According to HSEsol, InGa3AlAs5 [C2] (C2 order with 40% unlike pairs) has a calculated band gap of 1.3 eV.